0.95-micrometre layer of GaAs containing 1 × 10¹⁵ dopant atoms per cubic centimetre / PBE bands matched to HSE06, with golden-rule ionisation and PBE phonon scattering in an energy-diffusion equation / E-field for a hole avalanche coefficient βp of 10⁴ cm⁻¹ 0.296 MV/cm